First-principles data

Compound & Functional & Remark & ΔE of reaction with adsorbates at infinite separation [eV] \\
\hline
cyclo[CH2CH2CHCHCH]* → CpH* + H* on Co(0001) & rev-vdW-DF2 & not checked against measurements & -0.37 \\